Relaxed structures from a DFT study of the etch step (*N)2(*NH)Ti(NH2) + HF(g) → (*N)2(*NH)TiF + NH3(g) (HF replacing NH2; Ti in place of the reacting Si atom) on β-Si3N4(0001) with 6.0 NH2 and 6.0 NH per nm²

They can include metastable forms, forms that only their symmetry keeps from distorting, and reference structures, such as a clean host or a free molecule. Many lattices were held, and may come from another functional. Learned potentials proposed many of the starting structures, and made any amorphous part.

A slab (1 F, 46 H, 69 N, 44 Si and 1 Ti atoms), relaxed in r2SCAN+rVV10 with the first 60 atoms held:
161
Lattice="13.1581 0 0 -6.5791 11.3953 0 0 0 25" pbc="T T F"
H 10.907 0.976 6
H 6.859 1.361 6
H 1.971 1.461 6
H 4.328 4.775 6
H 0.28 5.159 6
H 8.55 5.26 6
H -2.251 8.573 6
H 6.859 8.958 6
H 1.971 9.058 6
H 4.546 1.866 6.36
H -0.657 2.727 6.36
H 9.269 3.005 6.359
H -2.033 5.664 6.36
H 5.922 6.525 6.36
H 2.689 6.803 6.359
H 4.546 9.463 6.36
H -0.657 10.323 6.36
H -3.89 10.602 6.359
N 8.772 0 7.197
Si 10.487 0.212 7.197
Si 7.731 1.379 7.197
Si 1.52 2.207 7.197
N -0.203 2.392 7.197
N 4.609 2.426 7.197
N 8.752 2.779 7.197
N 2.193 3.798 7.197
Si 3.908 4.011 7.197
Si 1.152 5.177 7.197
Si 8.099 6.006 7.197
N -1.97 6.225 7.197
N 6.376 6.191 7.197
N 2.173 6.577 7.197
N -4.386 7.597 7.197
Si -2.672 7.809 7.197
Si 7.731 8.975 7.197
Si 1.52 9.804 7.197
N -0.203 9.989 7.197
N 4.609 10.023 7.197
N -4.406 10.375 7.197
N 4.386 0 8.649
N 10.985 1.02 8.649
N 1.97 1.372 8.649
N 6.783 1.406 8.649
Si 5.059 1.591 8.649
Si -1.152 2.42 8.649
Si 9.251 3.586 8.649
N -2.193 3.799 8.649
N 4.406 4.818 8.649
N 0.203 5.205 8.649
N 8.549 5.171 8.649
Si -1.52 5.389 8.649
Si 5.427 6.218 8.649
Si 2.672 7.384 8.649
N 4.386 7.597 8.649
N -2.173 8.617 8.649
N 1.97 8.969 8.649
N 6.782 9.003 8.649
Si 5.059 9.188 8.649
Si -1.152 10.017 8.649
Si -3.908 11.183 8.649
N 8.767 0.016 10.134
Si 10.491 0.211 10.11
Si 7.73 1.406 10.11
Si 1.512 2.221 10.084
N -0.215 2.394 10.099
N 4.61 2.411 10.097
N 8.755 2.806 10.103
N 2.198 3.809 10.13
Si 3.916 4.004 10.107
Si 1.157 5.193 10.114
Si 8.082 5.998 10.104
N -1.957 6.207 10.099
N 6.357 6.191 10.098
N 2.181 6.597 10.099
N 8.77 7.584 10.132
Si -2.667 7.788 10.098
Si 7.735 8.968 10.097
Si 1.517 9.815 10.097
N -0.207 9.979 10.086
N 4.614 10.017 10.093
N -4.374 10.339 10.071
N 2.025 1.33 11.438
Si 5.046 1.56 11.545
Si -1.142 9.979 11.542
Si -3.879 11.161 11.499
N 10.981 1.012 11.566
N 6.775 1.443 11.572
Si -1.146 2.401 11.573
Si 9.256 3.614 11.566
N 4.427 4.79 11.573
N 0.226 5.213 11.574
N 8.534 5.187 11.567
Si -1.49 5.386 11.568
Si 5.414 6.214 11.562
Si 2.666 7.416 11.554
N -2.172 8.598 11.55
N 1.968 8.996 11.552
N 6.801 9.048 11.56
Si 5.075 9.202 11.56
N -2.171 11.355 11.615
N -2.179 3.797 11.665
N 4.388 7.608 11.651
N -0.101 2.315 12.932
N 4.379 2.359 12.923
N 8.746 2.748 12.95
N -2.026 6.262 12.937
N 6.428 6.262 12.94
N 2.138 6.571 12.934
N -0.148 10.001 12.931
N 4.567 10.071 12.942
Si 7.727 1.381 13.02
Si 3.905 4.022 13.047
Si 8.126 6.052 13.018
Si -2.677 7.834 13.018
Si 7.725 9.026 13.028
Si 1.55 9.814 13.021
N -4.42 10.432 12.966
Si 10.483 0.251 13.05
Si 1.126 5.194 13.078
N 8.763 0.014 13.18
Ti 1.735 2.04 13.161
N 2.209 3.862 13.22
N -4.388 7.655 13.175
H 9.519 2.672 13.616
H -2.419 5.633 13.637
H 6.108 6.983 13.59
H 4.191 9.435 13.644
H -3.634 10.327 13.613
H -0.548 10.612 13.639
H 2.803 6.669 13.694
H 4.759 1.944 13.771
H -0.458 2.745 13.794
N 6.714 1.405 14.441
N 8.694 5.231 14.423
N -2.238 8.746 14.425
N 2.09 8.996 14.445
N 6.733 8.95 14.438
N 10.844 1.129 14.472
H 8.435 4.261 14.543
N 4.527 4.679 14.497
N 0.266 5.233 14.543
H 5.384 5.213 14.48
H -0.53 5.848 14.618
H -1.247 8.869 14.587
H 6.082 9.707 14.6
H 1.677 8.1 14.671
H 11.724 1.491 14.839
H 6.43 2.325 14.763
H 0.134 4.377 15.087
H 7.114 0.903 15.225
H 10.179 1.015 15.223
N 1.871 1.371 15.156
H 3.884 4.966 15.22
H 1.772 0.366 15.266
H 8.633 5.745 15.291
H -2.691 8.407 15.266
H 7.221 8.693 15.286
H 2.161 9.582 15.266
H 0.941 1.896 15.54
H 2.669 1.671 15.708
F -0.192 2.599 15.735
